DFT results

CeBr2Cl2 (P2/c) was studied in r²SCAN+rVV10, where its elastic constant (C11) equals 14.8 GPa, its elastic constant (C12) equals 7.2 GPa, its elastic constant (C13) equals 6.8 GPa, its elastic constant (C22) equals 13.9 GPa, its elastic constant (C23) equals 6.4 GPa and its elastic constant (C33) equals 24.1 GPa. Within r²SCAN, Hf$_3$Zr$_5$N$_8$ (R$\bar{3}$m) is found to have a bulk modulus of 268 GPa.